DFT results

| compound | symmetry | system | theory | remark | result | experimental value |
|---|---|---|---|---|---|---|
| Ca6PdBi2 | - | (10-10) film, about 7 Å thick (on the ordered crystal's own axes), with Mg for the outermost Ca | r²SCAN | doubtful | E_vac − EF 3.81 eV | - |
| aluminum selenide Al2Se3 | P3m1, No. 156 | - | HSE06+D3(BJ) | - | computed lowest direct band-gap energy E_dir 2.690 eV | Al2Se3 (defect wurtzite, P63mc): band gap 3.1 eV (300 K) |
| CsHgFCl2(010) surface | P21/m, No. 11 | thickness t = 11.2 Å | sX-LDA | - | computed lowest direct band-gap energy E_dir 3.839 eV | - |
| indium gallium magnesium oxide InGaMgO4 | R3m, No. 160 | neutral H interstitial (H_{i}), relative to the pure elements, supercell of 28 atoms | r²SCAN | - | formation energy E_f 1.87 eV | - |
| PdTl2 intermetallic | I4/mcm, No. 140 | Li substituting for Pd (Li_{Pd}), 1 out of 8 | HSE06 | - | electronic density of states near the Fermi level (within about 0.4 eV) 0.345 states/eV per atom | - |
| La2Ti2SiO9 | C2/m, No. 12 | Sn substituting for Ti (Sn_{Ti}) (site 1 of 2), 1 out of 4 | PBEsol | - | substitution energy 4.98 eV | - |
| scandium tin oxide Sc7SnO12 | C2, No. 5 | far configuration | HSE06 | - | computed largest energy gap near the Fermi level 2.837 eV; computed energy separation between the highest filled and lowest empty states 2.837 eV; pair association energy (negative favors association) -1.179 eV | - |
| Nb4Co2Ag intermetallic | Cmmm, No. 65 | - | r²SCAN | - | volume 15.4 Å³/atom | - |
| AgAl3 intermetallic | P4/nmm, No. 129 | (110) facet, thickness t = 10.2 Å | HSE06 | doubtful: it includes the strain energy of another functional's geometry | γ_surf 1.03 J m-2 | - |
| BaScSn intermetallic | P4/nmm, No. 129 | (100) facet, thickness t = 9.9 Å | HSE06 | - | computed energy band gap 0.00 eV | - |
| Na5MoNO4 | Cmcm, No. 63 | Ge substituting for N (Ge_{N}), 1 out of 4 | LDA | doubtful: the moment doesn't fit the electron count, so bands are partly filled on this k-mesh | net spin magnetic moment per cell 0.895 μ_B; highest spin moment of any atom 0.563 μ_B | - |
| RbAgO2 | C2/c | - | HSE06 | - | a 7.008 Å; lattice constant b 9.256 Å; unit cell dimension c 5.808 Å; ρ 4.195 g cm⁻³; average nearest-neighbour interatomic distance 2.203 Å; lattice angle β of the conventional cell 108.7 degrees | - |
| α-Sn | Fd-3m, No. 227 | - | SCAN+rVV10 | - | computed energy band gap 0.00 eV | band gap 0.0 eV (α, 0 K) |
| strontium bismuth arsenide SrBiAs | Cmcm, No. 63 | (001) facet, thickness t = 4.3 Å | PBEsol | - | γ_surf 0.53 J m-2 | - |
| lanthanum scandium ruthenium oxide LaScRu2O6 | R3, No. 146 | - | PBEsol | - | formation enthalpy -2.10 eV/atom | - |
| ScAu3 intermetallic | Pmmn, No. 59 | (100) facet, thickness t = 7.2 Å | TASK | - | electronic density of states near the Fermi level (within about 0.2 eV) 0.304 states/eV per atom | - |
| Zr2Co3Al intermetallic | P63/mmc, No. 194 | - | TM | doubtful: the average over energy may be far from the value at the Fermi level itself, and can even change the other way | electronic density of states near the Fermi level (within about 0.4 eV) 0.931 states/eV per atom | - |
| TaRuCo2 intermetallic | I4/mmm, No. 139 | (100) facet, thickness t = 5.5 Å | LDA | - | E_vac − EF 4.44 eV | - |
| Cd3Zn3Se2Te4 | Pm | - | r²SCAN | - | a 7.571 Å; lattice constant b 4.377 Å; unit cell dimension c 10.75 Å | - |
| AuCuAgIn4 intermetallic | P1, No. 1 | - | HSE06 | - | electronic density of states near the Fermi level (within about 0.4 eV) 0.327 states/eV per atom | - |
| PdNiGeSi | Pmn21 | (100) surface, 10.0 Å film | r²SCAN | - | E_vac − EF 4.68 eV | - |
| VMnRuZn intermetallic | F-43m, No. 216 | - | PBEsol | doubtful | elastic tensor component C12 175.4 GPa; elastic tensor component C44 114.2 GPa; highest spin moment of any atom 2.264 μ_B; Poisson's ratio νH in the Hill approximation 0.332; longitudinal wave velocity of the polycrystalline aggregate 5.852 km s⁻¹; transverse acoustic velocity vT in polycrystalline form 2.932 km s⁻¹ | - |
| CuIn intermetallic | I4/m, No. 87 | (100) facet, thickness t = 9.4 Å | HSE06 | - | E_vac − EF 4.07 eV | - |
| scandium platinum aluminum silicide Sc2Pt4AlSi | Amm2, No. 38 | - | optB88-vdW | doubtful: it includes the strain energy of another functional's geometry | formation enthalpy -1.15 eV/atom | - |
| gold silver fluoride AuAgF6 | P312, No. 149 | neutral Cu interstitial (Cu_{i}), 24-site supercell | r²SCAN | - | maximum host-atom displacement Δr_max 1.384 Å | - |
| yttrium cobalt ruthenium germanide YCoRuGe2 | I-4m2, No. 119 | - | PBEsol | - | electronic density of states near the Fermi level (within about 0.4 eV) 0.511 states/eV per atom | - |
| palladium platinum nickel silicide PdPtNi2Si4 | Pm, No. 6 | - | LDA | - | volume 13.1 Å³/atom | - |
| La3SmN4 | Pm-3m | - | r2SCAN+SOC | - | computed energy band gap 0.00 eV | - |
| MoPd6In intermetallic | P4/mmm, No. 123 | Sn substituting for In (Sn_{In}), 1 out of 4 | PBEsol | - | electronic density of states near the Fermi level (within about 0.4 eV) 0.703 states/eV per atom; spin polarisation in the vicinity of the Fermi level 13.45 %; net spin magnetic moment per cell 2.605 μ_B; highest spin moment of any atom 0.491 μ_B | - |
| cadmium tin selenide Cd3SnSe4 | I-42m, No. 121 | - | PBEsol | - | minimum optical phonon frequency ω_min at the Γ point (imaginary modes negative) 31.99 cm^-1 | - |
| AuIn intermetallic | Cmcm, No. 63 | (001) facet, thickness t = 10.7 Å | PBEsol | - | electronic density of states near the Fermi level (within about 0.2 eV) 0.392 states/eV per atom | - |
| Nb6Mo5Ru intermetallic | Immm, No. 71 | (001) facet, thickness t = 13.5 Å | HSE06 | doubtful: it includes the strain energy of another functional's geometry | γ_surf 3.03 J m-2 | - |